Computed values

PBE predicts that VNBr in Cmmm (external pressure of 6 GPa) has a volume of 14 Å³/atom. PBE gives NbAu<sub>7</sub> in Im-3m a volume of 18 Å³/atom.